r2SCAN+SOC run on Ga₂Sn₂Bi(100) in P4/mbm, slab thickness = 8.6 Å finished: vacuum work function = 4.23 eV
hybrid DFT (HSE06) run on Cu₃AgHg₂Si₂S₈ in P1 finished: formation enthalpy = -0.49 eV/atom
TM run on alpha-elemental tin in Fd-3m, platinum substitutional, substitution level 1/32 finished: electronic DOS in a window of about ±0.4 eV centered on the Fermi energy = 0.255 states/eV per atom
DFT (r2SCAN) run on BaMgAuGa₂ in Imm2 finished: electronic DOS in a window of about ±0.2 eV centered on the Fermi energy = 0.450 states/eV per atom
DFT-PBEsol run on MnCo₃Ga₄ in P4/mmm finished: electronic DOS in a window of about ±0.2 eV centered on the Fermi energy = 0.427 states/eV per atom, spin polarization P close to the Fermi level = 1.23 %, isotropic shear modulus μ (Hill approximation) = 79.45 GPa, isotropic Young's modulus in the Voigt–Reuss–Hill (VRH) scheme = 207.5 GPa, elastic tensor component C11 = 284.5 GPa, elastic tensor component C12 = 115.0 GPa
BEEF-vdW run on BaScAu(101) in P4/nmm, slab thickness = 12.1 Å (remark: doubtful: it includes the strain energy of another functional's geometry) finished: surface formation energy = 0.74 J m⁻²
r2SCAN+rVV10 run on Mo₄S₂Te₅Se in Pm finished: theoretical density = 6.944 g/cm³, mean nearest-neighbor separation = 2.546 Å, lattice parameter a = 5.885 Å, b-axis length = 3.413 Å, c lattice constant = 13.87 Å, lattice angle β of the conventional cell = 91.51 degrees
DFT (r2SCAN) run on CaCu₂O₃ in Pmmn, substitutional bismuth on the calcium site, substitution level 1/8 finished: lattice parameter a = 4.162 Å, b-axis length = 10.00 Å, c lattice constant = 3.570 Å, mean dopant-site bond length (CN = 6) = 2.390 Å, change in cell volume per atom = 1.465 %
N12 run on Zr₅Ga₃, (101)-oriented film, roughly 7 angstroms thick finished: vacuum work function = 3.43 eV
DFT (r2SCAN) run on NiGa₂Al in P2₁/m, neutral aluminum on the nickel site, supercell size: 24 atoms finished: electronic DOS in a window of about ±0.4 eV centered on the Fermi energy = 0.297 states/eV per atom
DFT (r2SCAN) run on HfZr3O8 in I-42m, Ta substituting for Zr (site 2 of 2), 1 in 12 finished: lattice parameter a = 5.080 Å, c lattice constant = 10.39 Å, mean dopant-site bond length (CN = 4) = 2.004 Å, change in cell volume per atom = -0.331 %
DFT-PBEsol run on zinc telluride in F-43m, substitutional arsenic on the zinc site, substitution level 1/27 (remark: doubtful: the moment doesn't fit the electron count, so bands are partly filled on this k-mesh) finished: total magnetic moment per cell = 0.750 μB, maximum spin magnetic moment on a single atom = 0.194 μB
HSEsol run on sodium metathioantimonite, (001)-oriented film, thickness ≈ 11 Å, Ag substituted for the outermost Na finished: ionization energy = 5.51 eV
HISS run on MnSn₄Te₅ in I4, neutral tellurium vacancy (next to 2 Mn and 4 Sn), supercell size: 30 atoms (remark: not the ground state; doubtful: the moment doesn't fit the electron count, so bands are partly filled on this k-mesh) finished: calculated energy gap between occupied and unoccupied states = 0.000 eV, total magnetic moment per cell = 13.5 μB, maximum spin magnetic moment on a single atom = 4.700 μB
DFT-PBEsol run on Ce₂TeSeF₂ in P4mm finished: calculated band gap = 0.00 eV
PET-OMat-S (machine-learned potential) run on Zr₃Ru₂NiGa₃ in P-62m finished: elastic tensor component C44 = 73.61 GPa, Poisson's ratio (Hill) = 0.328, longitudinal acoustic velocity (polycrystalline average) = 5.147 km s⁻¹, aggregate shear-wave velocity V_S = 2.607 km s⁻¹, Debye temperature Θ_D from the average sound velocity = 340.2 K
DFT (r2SCAN) run on TaMo₄CN₄ in P3m1, neutral nitrogen vacancy (site 3 of 4), supercell size: 40 atoms finished: electronic DOS in a window of about ±0.4 eV centered on the Fermi energy = 0.359 states/eV per atom
hybrid DFT (HSE06) run on Ca₂BiSb(11-20) in R3m, slab thickness = 4.9 Å finished: calculated band gap = 0.74 eV
optPBE-vdW run on Fe6AlGaSi4 in P6/mmm finished: electronic DOS in a window of about ±0.4 eV centered on the Fermi energy = 0.641 states/eV per atom, spin polarization P close to the Fermi level = -55.03 %, maximum spin magnetic moment on a single atom = 1.435 μB
r2SCAN+rVV10 run on CoPTe in P21/c, (010) surface, 11.5 Å film finished: surface formation energy = 1.33 J m⁻²
DFT (r2SCAN) run on Fr2VBr6 in Fm-3m, In substituting for V, 1 in 4 (remark: doubtful: the cells may be in different spin or electronic states, so their differences needn't come from the stated change) finished: substitutional energy = 0.51 eV
DFT (r2SCAN) run on Pd₄Cu₅ in Immm finished: cell volume per atom = 13.1 Å³/atom
DFT (r2SCAN) run on Ti₂MoC₃ in Pnma, substitutional tantalum on the titanium site (site 1 of 2), substitution level 1/16 finished: electronic DOS in a window of about ±0.4 eV centered on the Fermi energy = 0.328 states/eV per atom
DFT (r2SCAN) run on Ni₃Ge, (100)-oriented film, thickness ≈ 9 Å, Cu substituted for the outermost Ni finished: vacuum work function = 4.76 eV